compound; symmetry; case; method; negative pressure −P at an average linear strain of 12% [GPa]; negative pressure −P at an average linear strain of 13% [GPa]; negative pressure −P at an average linear strain of 13.5% [GPa]
N4Si3; P6_3/m; β-Si3N4-type structure, in hydrostatic tension; DFT-PBEsol; 41.1; 41.4; 41.3